compound  space group  theory  remark  me* [m₀]
tetragonal Ca₂ZrTiO₆  P4/mmm, no. 123  mBJ  doubtful  0.90
tetragonal Sr₂SnTiO₆  P4/mmm, no. 123  DFT (r2SCAN)  doubtful  0.70